When spinel Lu₂MgSe₄ is calculated with HSE06, the computed bandgap energy is 2.26 eV.

We ran r2SCAN on AsNaRu (space group P4/nmm, no. 129) and found that its volume per atom is 19.0 A^3/atom.

When SrIrSi (space group P213) is calculated with r2SCAN, the density is 7.52 g/cm³, the E_hull (compound itself excluded from the hull) is 33 meV atom⁻¹, the cohesive energy Ec is 5.32 eV/atom and the density of states at the Fermi level is 0.70 per eV per atom.

When AsPo₅Y₂ (space group Amm2, no. 38) is calculated with r2SCAN+rVV10, the magnetic moment is 0.00 μB/atom.

When HfZrN2S (space group P3m1) is calculated with evGW0 from PBE, the minimum vertical QP gap in eigenvalue-only self-consistent GW with fixed W (evGW0) is 2.79 eV.

When Rb₂C₆H (space group P3̄m1, no. 164) is calculated with r2SCAN+rVV10, for the best-conducting or the mean polarisation, the lowest plasmon energy for the most conductive or the average polarisation is 2.41 eV.

We ran r2SCAN on Ac₃Na₃S₄Se₂ (space group P3̄m1, no. 164) and found that its computed bandgap energy is 2.93 eV.

When WI5Br (space group C2/m) is calculated with rev-vdW-DF2, the E_f is -0.13 eV/atom.